First-principles data

wurtzite GaN with Zn on 8.33% of the cation sites and Ti on 8.33% of the cation sites, (0001) film at +2% biaxial strain, one quasi-random Ga40Zn4Ti4N48 cell / r²SCAN (remark: not checked against measurements) / static dielectric tensor component ε_11 = ε_22 at constant strain (3 ∥ c): 11.20 / ε_∥(0) for E ∥ c at fixed strain: 12.87
zinc- and tantalum-codoped wurtzite AlN, with 33.3% and 16.7% of cation sites occupied, respectively, fully relaxed, single Al24Zn16Ta8N48 SQS / HSE06 (remark: functionals disagree widely) / static dielectric tensor component ε_11 = ε_22 at constant strain (3 ∥ c): 10.06 / ε_∥(0) for E ∥ c at fixed strain: 14.37